monoclinic wolframite-type CuWO4 | PBEsol+SOC (remark: not the ground state) | magnetic moment 0.16 Bohr magnetons per atom
Hf2IrCo2 intermetallic, (100) thin film, ≈10-Å-thick layer, indices in the ordered crystal's lattice basis | HSEsol | magnetic moment 0.47 Bohr magnetons per atom
Au4AgSn, (010) film, about 13 Å thick (on the ordered crystal's own axes), with Co for the outermost Au | HSE06 | magnetic moment 0.44 Bohr magnetons per atom
SrFe2P2 (space group I4/mmm), (101) surface, 10.7 Å film | r²SCAN (remark: doubtful) | magnetic moment 0.31 Bohr magnetons per atom
cesium vanadium sulfide CsVS3 (space group #2), (100) surface, 10.3 Å thick | HSE06 | magnetic moment 0.10 Bohr magnetons per atom
Ti4MnIr, (110) film, about 8 Å thick | r²SCAN (remark: doubtful) | magnetic moment 0.05 Bohr magnetons per atom
NiCu2Al2 intermetallic, (0001) thin film, thickness t ≈ 10 Å (ordered-cell indices), Mg substitution at the outermost Al sites | HSE12s | magnetic moment 0.23 Bohr magnetons per atom
Fe2Ir intermetallic (space group #12), (110) surface, 7.9 Å thick | HSE06 | magnetic moment 2.50 Bohr magnetons per atom
cobalt aluminum silicide Co3Al2Si (space group #123), (110) surface, 7.9 Å thick | PBEsol | magnetic moment 0.02 Bohr magnetons per atom
FeCoAl2 intermetallic (space group #225), (110) surface, 6.0 Å thick | HISS | magnetic moment 0.90 Bohr magnetons per atom
sodium lithium iridium oxide Na2Li2IrO4 (space group #12) | PBEsol | magnetic moment 0.11 Bohr magnetons per atom
manganese iron arsenide MnFeAs (space group #216), (110) surface, 5.7 Å thick | PBEsol+SOC (remark: doubtful) | magnetic moment 0.62 Bohr magnetons per atom